We ran PET-OMat-S (machine-learned potential) on CoPtCu₅ [Cm] (ε_biax = -1% in the (001) plane) and found that its energy relative to the unstrained cell is 1.876 meV/atom and its mean in-plane stress, positive in tension is -2.426 GPa.
When Nb2VW [P4/mmm] is calculated with MACE-MPA-0 (machine-learned potential), the volume is 16.5 Å³/atom.
We ran MS2 on Hf₂RhHg₃ [P4mm] and found that its reflectance at 589 nm is 51.42 %, its refractive index at 589 nm is 3.366, its extinction coefficient at 589 nm is 2.941, its refractive index at 193 nm is 1.114 and its extinction coefficient at 193 nm is 1.978.
We ran rev-vdW-DF2 on Ge4S5Te3 [P3m1] and found that its density of states within about 0.4 eV of the Fermi level is 0.388 states/eV per atom.